Relaxed structures from a DFT study of the aqueous oxidation of the Si-Ge bond of Si(GeH3)3-GeH3 (a cluster model of SiGe) by H2O2; 3 further explicit waters, multistep oxidation

They can include metastable forms and fragments. Learned potentials proposed many of the starting structures.

An intermediate (4 Ge, 20 H, 5 O and 1 Si atoms, singlet), relaxed in B3LYP-D4 in a continuum of water:
30
pbc="F F F"
Ge -0.673 2.415 -2.566
Si -0.077 0.821 -0.688
Ge -1.517 -0.87 -1.592
Ge 2.236 0.84 -1.32
Ge -0.884 2.395 0.953
O 0.27 -0.267 0.953
O 0.983 -1.53 0.691
O -2.097 -1.147 2.133
O -0.558 -3.282 1.567
O 3.038 -1.392 2.159
H -0.227 3.901 -2.375
H -2.201 2.541 -2.873
H -0.065 2.036 -3.955
H -1.47 -0.877 -3.14
H -2.985 -0.564 -1.203
H -1.229 -2.316 -1.125
H 2.697 2.296 -1.575
H 3.22 0.233 -0.291
H 2.447 0.08 -2.652
H -0.931 1.956 2.435
H -2.316 2.835 0.564
H 0 3.663 0.887
H -1.308 -0.707 1.734
H 1.824 -1.477 1.304
H -1.305 -2.679 1.826
H -2.81 -0.998 1.494
H -0.899 -3.821 0.836
H 0.348 -2.313 1.046
H 2.832 -1.005 3.027
H 3.658 -0.767 1.745
